A (001)-oriented surface of CoPt (No. 51) (thickness t = 9.1 Å) was studied in AM05, where its net magnetic moment μ equals 1.20 μ_B/atom.

A (110)-oriented surface of CoCuAl2 (No. 123) (thickness t = 12.2 Å) was studied in LDA, where its net magnetic moment μ equals 0.00 μ_B/atom.

Within r2SCAN, GdTh2Fe9 (R3m) is found to have a net magnetic moment μ of 2.15 μ_B/atom.

MnFePdNi2Pt3 (No. 38) was studied in LAK, where its net magnetic moment μ equals 1.34 μ_B/atom.

A (110)-oriented surface of Fe2CoNi (No. 123) (thickness t = 5.1 Å) was studied in PBE, where its net magnetic moment μ equals 1.94 μ_B/atom.

Within PBE, FeSb (No. 194) is found to have a net magnetic moment μ of 0.63 μ_B/atom.

A 2D form of Cr2ICl2Br3 was studied in LDA, where its net magnetic moment μ equals 0.75 μ_B/atom.

Within PBEsol, the (110) surface of CsKMnH6 (F-43m) (9.0 Å film) is found to have a net magnetic moment μ of 0.33 μ_B/atom.

A (110)-oriented surface of tetrataenite (FeNi) (thickness t = 3.5 Å) was studied in PBEsol, where its net magnetic moment μ equals 1.82 μ_B/atom.

Within LDA, a (110)-oriented surface of Fe2PtNi (No. 47) (thickness t = 8.5 Å) is found to have a net magnetic moment μ of 1.65 μ_B/atom.

Within LDA, a (10-10)-oriented surface of C14 Laves phase NbFe2 (No. 194) (thickness t = 4.1 Å) is found to have a net magnetic moment μ of 1.12 μ_B/atom.

A (11-20)-oriented surface of CuCrSe2 (No. 160) (thickness t = 3.6 Å) was studied in LDA, where its net magnetic moment μ equals 0.75 μ_B/atom.

InTiF4 (No. 215) was studied in PBE, where its net magnetic moment μ equals 0.17 μ_B/atom.

Within RPBE, WVO4 (Cmmm) is found to have a net magnetic moment μ of 0.36 μ_B/atom.

A 2D form of Nb3VS4Se4 was studied in PBE (remark: doubtful), where its net magnetic moment μ equals 0.17 μ_B/atom.

A 2D form of CrCl3 was studied in PW91, where its net magnetic moment μ equals 0.75 μ_B/atom.

Within PBEsol, a (001)-oriented surface of PdNi (No. 12) (thickness t = 4.3 Å) is found to have a net magnetic moment μ of 0.55 μ_B/atom.

Within PBEsol, a (100)-oriented surface of CoSb2O6 (No. 136) (thickness t = 9.3 Å) is found to have a net magnetic moment μ of 0.34 μ_B/atom.

A (11-20) slab of TiN (ca. 7 Å thick) was studied in LDA (VWN), where its net magnetic moment μ equals 0.06 μ_B/atom.

Within LDA, Mo6MnFeAl4 (No. 107) is found to have a net magnetic moment μ of 0.05 μ_B/atom.

MoMn (No. 65) was studied in PBEsol, where its net magnetic moment μ equals 0.72 μ_B/atom.

A 2D form of ZnCoBr4 was studied in r2SCAN, where its net magnetic moment μ equals 0.50 μ_B/atom.

Experiment gives Ni2MnSn (Fm-3m) a saturation moment per atom of 1.05 μB (L2_1 Heusler). Within r2SCAN, L21 Ni2MnSn is found to have a net magnetic moment μ of 1.11 μ_B/atom.

Within LDA, a sheet of CrPtSe4 is found to have a net magnetic moment μ of 0.38 μ_B/atom.